Computed values

Formula; Symmetry; Case; Theory; Remark; Result
amorphous Ga-Zn oxide (Ga:Zn = 1:5); -; "O atom (bonded to 1 Ga and 3 Zn; 3.94 Å from the defect) at interstitial H (charge +1; as a hydroxyl; nearest metals Zn at 2.3 Å, Zn at 2.4 Å, Zn at 2.5 Å, Zn at 2.7 Å and Zn at 2.7 Å)"; LAK on r2SCAN geometries; "such values missed their lab check; a learned potential made the glass; includes a lasting rearrangement of the glass"; quadrupole coupling C_Q of ¹⁷O -2.66 MHz
amorphous indium gallium zinc oxide with an atomic ratio of In:Ga:Zn = 2:2:1; -; "In atom (bonded to 5 O; 3.08 Å from the defect) at interstitial H (charge -1; as H on metal; nearest metals In at 1.9 Å, In at 2.0 Å, Ga at 2.6 Å, Ga at 3.1 Å and In at 3.1 Å)"; r2SCAN; "not checked against measurements; a learned potential made the glass; usually not the lowest form at this charge; without the cell's charged background, about 0.2 eV higher per unit of positive charge; with the core hole its sign may differ"; "initial-state In 1s binding-energy shift (relative to its element's mean in the defect-free film) 0.14 eV; initial-state In 1s binding-energy shift (relative to the same atom without the defect) -0.10 eV"
gas-phase reaction ScCp2(OtBu) → ScCp2 + OtBu; -; -; a collision-limit estimate on r2SCAN-D4//PBE0-D3(BJ); not checked against measurements; "log10 of an upper bound on the high-pressure rate constant in s⁻¹ (200 °C) -27.8; log10 of an upper bound on the high-pressure rate constant in s⁻¹ (300 °C) -19.5; log10 of an upper bound on the high-pressure rate constant in s⁻¹ (400 °C) -13.6"
single vacancy at the (311) surface of face-centered cubic copper; -; in a larger supercell of 165 lattice sites, no surface reconstruction; r2SCAN; this method missed its lab check on pure metals' adatoms; "migration barrier (along [0-11]) 0.57 eV; migration barrier (across [0-11]) 0.90 eV"
monoclinic HfO2; P21/c; Zr on Hf's site, charge 0, atom: Hf with 7 O at 2.04 to 2.25 Å, 4.0 Å from the defect; HSE06 ΔSCF on r2SCAN geometries; "such values missed their lab check, which had only other elements; the frozen core may make Hf's shifts 10 to 20% too large"; core-level Hf 4f binding-energy shift (relative to the perfect crystal) -0.01 eV
interstitial H near the interface between nitrided SiO2 and the polar faces of 4H-SiC; -; depth 1.1 Å in a-SiO2 from interface 1, Si-face 4H-SiC(0001)/nitrided SiO2, binds to 1 C in charge state +2 and to 1 Si in charge state -1; HISS; "one site in one model; includes a wider rearrangement of the stack; the same calculation in HSE06 missed its lab check"; effective correlation energy U (charge +1) 1.96 eV
pyrrole adsorbed on α-cristobalite SiO2(101) with 2.4 OSiMe3 and 2.4 OH per nm²; -; coverage 0.61 per nm², intact; rev-vdW-DF2//r2SCAN+rVV10; "not checked against measurements; one of several forms of this termination"; adsorption energy (negative if bound) -0.58 eV
interstitial O in loosely packed, low-density amorphous InGaZnO4 (4.75 g/cm³); -; at a site where it rests at charge 0 as a peroxide ion, with O bonded to Ga at 1.90 Å, Ga at 1.95 Å, and O bonded to Zn at 2.07 Å, In at 2.33 Å, Fermi level at the conduction band minimum, against ½O2; HISS; "a learned potential made the glass; not checked against measurements, and a related check on crystals missed; a single hole may be bound too weakly; one site in one model"; formation energy (charge -1) -0.37 eV
beta-Si3N4; P63/m; interstitial Fe, charge +2, spin 2, about Ci symmetry, nucleus: Si with 4 N at 1.70 to 1.77 Å, 2.83 Å from the atom with the most spin, mean of 2 alike, the lower in isotropic coupling's size of 2 such; DD-PBE0 on HSE06 geometries; -; net spin on the atom (in its Voronoi cell) -0.002 electrons
inward migration of oxygen at the Al/Sc-terminated (111) surface of Al3Sc; -; 10.3 oxygen adatoms per square nanometer (9 per cell), all left on the surface but the most weakly bound, which moves from its best surface site to its best buried site no deeper than 2.15 Å; BEEF-vdW on rescaled rev-vdW-DF2 geometries; "not checked against measurements; the layer reconstructs the surface, and other reconstructions may be lower"; overall barrier (without zero-point energy) 1.48 eV
bare monoclinic ZrO2(-111); -; "Si atom (in Cl2HSi; bonded to H and 2 Cl, and to O of the surface) of reacted SiHCl3 (split into Cl2HSi (on O and Zr) and Cl (on Zr)), coverage 0.75 per nm²"; HSE06 ΔSCF on r2SCAN+rVV10 geometries; "its lab check passed, but had no case like this; other products may be lower"; core-level Si 2p3/2 binding energy (from the vacuum level of the adsorbate-free surface, calibrated to one measured line) 108.31 eV
the gas-phase ion-pair formation e⁻ + HfMeF2 → HfF2⁺ + CH3⁻ + e⁻; -; -; B2GP-PLYP-D3(BJ)//ωB97X-D3(BJ); not checked against measurements; thermochemical threshold energy at 0 K 10.71 eV